First-principles data

Ge at the Σ5 (310)[001] symmetric tilt grain boundary in fcc Cu (one solute atom per 0.81 nm²) was studied in DFT (PBEsol) (remark: the same calculation in r2SCAN missed its lab check), where its minimum segregation energy over all sites, relative to a substitutional site in bulk Cu (negative if bound) equals -0.38 eV.